DFT (r2SCAN) run on AlGaS3 in Pmm2 finished: volume = 21.9 Å3/atom